Calculations on BaLaAu4 in Cmmm with PBEsol yield a cell volume per atom of 25 Å³/atom.